{"compound": "CaO2", "space_group": "Cmcm", "system": "+3% biaxial strain in the (001) plane, other dimensions held", "method": "HSE06", "mean distance to the nearest neighbour [Å]": 1.799, "shortest distance from Ca to its first shell of neighbours [Å]": 2.415, "longest distance from Ca to its first shell of neighbours [Å]": 2.461}
{"compound": "Rb3SeO4H", "space_group": "No. 215", "system": "cell parameters taken from Cs3SeO4H", "method": "r2SCAN", "mean distance to the nearest neighbour [Å]": 2.280, "mean distance from the Rb site to its 6 nearest neighbours [Å]": 3.097}
{"compound": "Hf3ZrN4", "space_group": "No. 139", "system": "cell parameters taken from ZrTi3N4", "method": "r2SCAN", "mean distance to the nearest neighbour [Å]": 2.154, "mean distance from the Hf site to its 6 nearest neighbours [Å]": 2.167}
{"compound": "AuBa", "space_group": "No. 194", "system": "cell parameters taken from BaIr", "method": "r2SCAN", "mean distance to the nearest neighbour [Å]": 2.878, "mean distance from the Au site to its 2 nearest neighbours [Å]": 2.427}
{"compound": "VNa3S3Se", "space_group": "No. 160", "system": "cell parameters taken from Ag3VS3Se", "method": "HSE06", "mean distance to the nearest neighbour [Å]": 2.292, "mean distance from the Na site to its 4 nearest neighbours [Å]": 2.529}
{"compound": "Cu2Br3Cl", "space_group": "No. 6", "system": "cell parameters taken from Ag2Br3Cl", "method": "rVV10", "mean distance to the nearest neighbour [Å]": 2.481, "mean distance from the Cu site to its 4 nearest neighbours [Å]": 2.491}
{"compound": "MgSn2HgS4", "space_group": "P2/m", "system": "on the lattice of MgSn2HgSe4", "method": "PBEsol", "mean distance to the nearest neighbour [Å]": 2.826, "mean distance from the S site to its 6 nearest neighbours [Å]": 2.890}
{"compound": "SnTaZrS6", "space_group": "No. 156", "system": "cell parameters taken from ZrTaSnSe6", "method": "r2SCAN+D3(BJ)", "mean distance to the nearest neighbour [Å]": 2.566, "mean distance from the S site to its 3 nearest neighbours [Å]": 2.566}
{"compound": "PtSnZr2S8", "space_group": "No. 156", "system": "cell parameters taken from Ti2SnPtS8", "method": "r2SCAN+rVV10", "mean distance to the nearest neighbour [Å]": 2.492, "mean distance from the Zr site to its 6 nearest neighbours [Å]": 2.530}
{"compound": "SnIn2Sr3Ge", "space_group": "No. 44", "system": "cell parameters taken from Sr3Al2SnGe", "method": "r2SCAN", "mean distance to the nearest neighbour [Å]": 2.966, "mean distance from the In site to its 3 nearest neighbours [Å]": 2.699}
{"compound": "hcp Cd", "space_group": "P63/mmc", "observed": "a = 2.973, c = 5.605 Å (hcp, 293 K)", "method": "r2SCAN", "remark": "doubtful: the k-mesh, or the interpolation on it, may be too coarse", "mean distance to the nearest neighbour [Å]": 2.954, "lattice constant a [Å]": 2.954, "lattice constant c [Å]": 5.873}
{"compound": "rock-salt gallium(II) telluride", "space_group": "No. 225", "system": "[111] axis strained by -3%, remaining dimensions unchanged", "method": "r2SCAN", "mean distance to the nearest neighbour [Å]": 2.901, "shortest distance from Ga to its first shell of neighbours [Å]": 2.901, "longest distance from Ga to its first shell of neighbours [Å]": 2.901}
{"compound": "GaSc2Y3N6", "space_group": "No. 123", "system": "cell parameters taken from Y3Sc2InN6", "method": "HSE06", "mean distance to the nearest neighbour [Å]": 2.335, "mean distance from the Ga site to its 6 nearest neighbours [Å]": 2.352}
{"compound": "Zn2AlSbSO5", "space_group": "No. 1", "system": "cell parameters taken from ScZn2SbSO5", "method": "r2SCAN", "mean distance to the nearest neighbour [Å]": 2.009, "mean distance from the Al site to its 5 nearest neighbours [Å]": 2.037}
{"compound": "2H-tin(IV) sulfide", "system": "(10-10) plane strained biaxially by +1.6%, remaining dimensions unchanged", "method": "HSE06+D3", "mean distance to the nearest neighbour [Å]": 2.552, "shortest distance from Sn to its first shell of neighbours [Å]": 2.552, "longest distance from Sn to its first shell of neighbours [Å]": 2.573}
{"compound": "SnCa2Se2S", "space_group": "No. 44", "system": "(001) plane strained biaxially by +2.25%, remaining dimensions unchanged", "method": "r2SCAN", "mean distance to the nearest neighbour [Å]": 2.951, "shortest distance from Sn to its first shell of neighbours [Å]": 2.990, "longest distance from Sn to its first shell of neighbours [Å]": 3.061}
{"compound": "In4GaPAs4", "space_group": "R3m", "system": "+4.5% biaxial strain in the (0001) plane, other dimensions held", "method": "r2SCAN", "mean distance to the nearest neighbour [Å]": 2.620, "shortest distance from Ga to its first shell of neighbours [Å]": 2.393, "longest distance from Ga to its first shell of neighbours [Å]": 2.656}
{"compound": "Na2RbBN2", "space_group": "No. 139", "system": "cell parameters taken from KNa2BN2", "method": "HSE06", "mean distance to the nearest neighbour [Å]": 1.983, "mean distance from the Rb site to its 20 nearest neighbours [Å]": 3.237}
{"compound": "Zn2LaMg2", "space_group": "No. 139", "system": "(110) plane strained biaxially by -3%, remaining dimensions unchanged", "method": "r2SCAN", "mean distance to the nearest neighbour [Å]": 2.721, "shortest distance from Mg to its first shell of neighbours [Å]": 2.739, "longest distance from Mg to its first shell of neighbours [Å]": 3.091}
{"compound": "Fe2Ir2CaSrSi4", "space_group": "No. 21", "system": "cell parameters taken from SrCaIr2Fe2Ge4", "method": "r2SCAN", "mean distance to the nearest neighbour [Å]": 2.529, "mean distance from the Si site to its first shell of neighbours [Å]": 2.426}
{"compound": "fluorite-type Sn2Pt", "space_group": "No. 225", "system": "(110) plane strained biaxially by +2.4%, remaining dimensions unchanged", "method": "r2SCAN", "mean distance to the nearest neighbour [Å]": 2.836, "shortest distance from Pt to its first shell of neighbours [Å]": 2.836, "longest distance from Pt to its first shell of neighbours [Å]": 2.869}
{"compound": "Al2AgMgSr", "space_group": "No. 44", "system": "cell parameters taken from SrMgInAl2", "method": "r2SCAN", "mean distance to the nearest neighbour [Å]": 2.897, "mean distance from the Ag site to its 5 nearest neighbours [Å]": 2.797}
{"compound": "ST12 germanium", "system": "(001) plane strained biaxially by +3%, remaining dimensions unchanged", "method": "HSE06", "mean distance to the nearest neighbour [Å]": 2.522, "shortest distance from Ge to its first shell of neighbours [Å]": 2.522, "longest distance from Ge to its first shell of neighbours [Å]": 2.549}
{"compound": "In6P3AsSb2", "space_group": "P3m1", "system": "-1.5% uniaxial strain along [1-100], other dimensions held", "method": "r2SCAN", "mean distance to the nearest neighbour [Å]": 2.602, "shortest distance from In to its first shell of neighbours [Å]": 2.543, "longest distance from In to its first shell of neighbours [Å]": 2.820}
{"compound": "3R-tungsten disulphide", "system": "under +4.5% shear between [1-100] and [11-20]", "method": "rev-vdW-DF2", "mean distance to the nearest neighbour [Å]": 2.400, "shortest distance from W to its first shell of neighbours [Å]": 2.399, "longest distance from W to its first shell of neighbours [Å]": 2.435}
{"compound": "diindium selenide (In2Se)", "space_group": "No. 164", "system": "(11-20) plane strained biaxially by -1.5%, remaining dimensions unchanged", "method": "r2SCAN", "mean distance to the nearest neighbour [Å]": 2.908, "shortest distance from In to its first shell of neighbours [Å]": 2.908, "longest distance from In to its first shell of neighbours [Å]": 3.124}
{"compound": "Hf2CB", "space_group": "No. 141", "system": "cell parameters taken from Hf2CN", "method": "r2SCAN", "mean distance to the nearest neighbour [Å]": 2.248, "mean distance from the B site to its 6 nearest neighbours [Å]": 2.316}
{"compound": "GaYO3", "space_group": "No. 167", "system": "cell parameters taken from LaGaO3", "method": "r2SCAN", "mean distance to the nearest neighbour [Å]": 2.061, "mean distance from the Y site to its 3 nearest neighbours [Å]": 2.242}
{"compound": "NbFeF6", "space_group": "No. 225", "system": "(001) plane strained biaxially by +1%, remaining dimensions unchanged", "method": "PBEsol", "mean distance to the nearest neighbour [Å]": 1.978, "shortest distance from Fe to its first shell of neighbours [Å]": 2.025, "longest distance from Fe to its first shell of neighbours [Å]": 2.061}
{"compound": "Li2MgSiSe3S", "space_group": "P1", "system": "on the lattice of Li2MgGeSe3S", "method": "r2SCAN", "mean distance to the nearest neighbour [Å]": 2.330, "mean distance from the Si site to its 4 nearest neighbours [Å]": 2.252}
{"compound": "SrYSi", "space_group": "I4/mmm", "system": "on the lattice of SrYGa", "method": "r2SCAN", "mean distance to the nearest neighbour [Å]": 3.073, "mean distance from the Si site to its 10 nearest neighbours [Å]": 3.369}
{"compound": "CuCNS", "space_group": "No. 186", "system": "under +1.8% shear between [0001] and [1-100]", "method": "r2SCAN", "mean distance to the nearest neighbour [Å]": 1.469, "shortest distance from Cu to its first shell of neighbours [Å]": 1.884, "longest distance from Cu to its first shell of neighbours [Å]": 1.884}